First-principles data

We ran r²SCAN+rVV10 on rhombohedral RbPd₂Se₃ (rubidium palladium selenide) (R3̄m) and found that its volume is 25.9 Å³/atom.
When RbTl2TaSe4 (I-42m) is calculated with HSE, the calculated least direct gap is 3.00 eV.
When rhombohedral Sr₃SiO (R3̄c) is calculated with a fit to the RPA's screening (on r²SCAN's bands), the inverse range of the screening is 1.17 Å⁻¹.
When TlInBr2 (Fm-3m) is calculated with r²SCAN+rVV10, the calculated band gap is 1.61 eV.
We ran r²SCAN on LiPd2Sn (Fm-3m) and found that its plasma energy in r2SCAN is 7.62 eV, its resistivity at 300 K of a square wire 8 nm wide in r2SCAN is 21.5 μΩ cm, its phonon-limited resistivity at 77 K by Ziman's formula in r2SCAN is 1.94 μΩ cm, its rise of the phonon-limited resistivity with temperature at 300 K in r2SCAN is 0.35 % per K, its Drude lifetime of the electrons at 300 K in r2SCAN is 9.1 fs and its ratio of the highest to the lowest resistivity by direction in r2SCAN is 1.
We ran r²SCAN+rVV10 on rhombohedral Ba₃Pb₅S₈ (barium lead sulfide) (R3m) and found that its density-of-states mass of the electrons is 0.35 mₑ, its electron mass in the lightest direction is 0.37 mₑ, its electron mass in the heaviest direction is 0.39 mₑ, its electrons' distance to the next band at their edge is 0.17 eV, its density-of-states mass of the holes is 0.25 mₑ and its hole mass in the lightest direction is 0.26 mₑ.
When hexagonal NaRhH₃ (sodium rhodium hydride) (P6₃/mmc) is calculated with r²SCAN, the calculated band gap is 0.00 eV.
We ran r²SCAN+rVV10 on trigonal Cs₂AgGaF₆ (cesium silver gallium fluoride) (P3̄m1) and found that its density is 5.38 g/cm³, its energy above competing phases is 10 meV/atom and its cohesive energy is 4.05 eV/atom.